Calculated properties

| formula | case | theory | remark | indium 3d core-level binding energy minus its mean value in the film without defects [eV] |
|---|---|---|---|---|
| amorphous InGaZnO4 (cooled at 270 K/ps) | In atom (with a share of the trapped electrons; neighbours O at 2.11, 2.15, 2.17 and 2.18 Å; nearest metal Ga at 3.03 Å; 1.98 Å from the defect) at an O vacancy (charge 0; the missing O was bonded to 2 In and 1 Ga; nearest metals Ga at 1.7 Å, In at 2.0 Å, In at 2.5 Å, Zn at 2.9 Å and In at 3.0 Å) | r2SCAN ΔSCF | not checked against measurements; a learned potential made the glass | -0.32 |